r2SCAN ΔSCF on r2SCAN+rVV10 geometries run on clean (110) surface of InP, surface P atom (bonded to 3 In, and to F of the adsorbate; 0.4 Å below the adsorbate-free surface's top heavy atom) beside reacted F2 (split into F (on P) and F (on In)), adsorbed at an areal density of 0.68/nm² (remark: its lab check passed, but had no case like this; other products may be lower) finished: P 2p3/2 XPS peak position on a binding-energy scale zeroed at the adsorbate-free surface's vacuum level and calibrated with one measured line = 135.30 eV, binding energy offset of the phosphorus 2p3/2 photoemission peak from the substrate's own peak = 1.98 eV, P 2p3/2 CLS in the initial-state approximation, relative to the substrate peak = 1.54 eV, core-hole screening contribution to the P 2p3/2 BE shift relative to the substrate signal = 0.44 eV